Simulation summary

[RPBE] isolated Mo adatom on Cu(111) with 25% Ni in the top layer (remark: not checked against measurements; the added element's arrangement is assumed): hopping diffusion barrier in the easiest direction = 0.417 eV
[r2SCAN with a full core hole] amorphous InGaZnO4 (a-InGaZnO4), O atom (neighbours Ga at 1.82 Å (which has 4 O), Zn at 1.91 Å (4 O), In at 2.27 Å (6 O); 1.47 Å from the defect) at an O vacancy (charge +2; the missing O was bonded to 1 In and 2 Ga; nearest metals Ga at 1.9 Å, Ga at 2.2 Å, In at 2.3 Å, Zn at 2.8 Å and Zn at 2.9 Å), 1 eV smearing, energy calibration from the experimental ZnO peak position (remark: such values missed their lab check; a learned potential made the glass): onset of the O K-edge absorption (where the cross-section reaches 0.25 Mb) = 531.84 eV, centroid of the O K-edge absorption (over 528 to 548 eV) = 538.38 eV, peak energy of the O K-edge absorption (1st of 3 peaks) = 534.1 eV, peak energy of the O K-edge absorption (2nd of 3 peaks) = 537.2 eV, peak energy of the O K-edge absorption (3rd of 3 peaks) = 540.4 eV
[PBE0-D3(BJ)//ωB97X-D3(BJ)] formation of the MoClBr3⁺/Cl⁻ ion pair in electron collisions with free MoCl2Br3 molecules (remark: not checked against measurements): thermochemical threshold energy at 0 K = 6.81 eV
[HSE06 ΔSCF on r2SCAN+rVV10 geometries] amorphous Al2O3 with 7.2 F per nm², S atom (bonded to H and C, and to Al of the surface) of intact adsorbed EtSH, coverage 0.90 per nm² (remark: not checked against measurements; one small patch, and a learned potential made the glass; the surface is metastable, as it has a lower form; a bond of the surface opens): core-level S 2p3/2 binding-energy shift (relative to S bonded to H and C in gaseous EtSH) = 1.39 eV
[a collision-limit estimate on ωB97M(2)//PBE0-D3(BJ)] the gas-phase reaction ZnCl(OH) → ZnCl + OH (remark: not checked against measurements): log10 of an upper bound on the high-pressure rate constant in s⁻¹ (200 °C) = -27.9, log10 of an upper bound on the high-pressure rate constant in s⁻¹ (300 °C) = -20.0, log10 of an upper bound on the high-pressure rate constant in s⁻¹ (400 °C) = -14.5
[r2SCAN-D4//ωB97X-D3(BJ)] process e⁻ + Se(SH)2 → Se(SH)⁻ + SH (DEA, gas phase) (remark: not checked against measurements): thermochemical threshold energy at 0 K = 0.28 eV
[r2SCAN with HSE06 band edges] orthorhombic ordered Hf0.5Zr0.5O2 (Cmmm, orthorhombic), arsenic substitutional on hafnium (remark: the host's gap may be too narrow; this method missed its lab check): transition level above valence band (+1/-1) = 2.65 eV, transition level below conduction band (+1/-1) = 2.64 eV
[a collision-limit estimate on r2SCAN-D4//PBE0-D3(BJ)] gas-phase reaction GeCl3(OH) → GeCl2(OH) + Cl (remark: not checked against measurements): log10 of an upper bound on the high-pressure rate constant in s⁻¹ (200 °C) = -23.3, log10 of an upper bound on the high-pressure rate constant in s⁻¹ (300 °C) = -16.2, log10 of an upper bound on the high-pressure rate constant in s⁻¹ (400 °C) = -11.2